Calculated properties

PBE gives the (11-20) face of Li2Ir [P6/mmm] a surface energy of 1.08 J/m2.
r2SCAN gives indium oxychloride [P4/nmm] a formation energy of -1.53 eV/atom.
PET-MAD predicts that the (1 0 1) face of LaIrGa [Pnma] has an adsorption energy of whole N2 by a learned potential, which relaxed the structures of -0.72 eV.
r2SCAN gives Th2TlCN [I-4m2] a volume of 23.1 Å³/atom.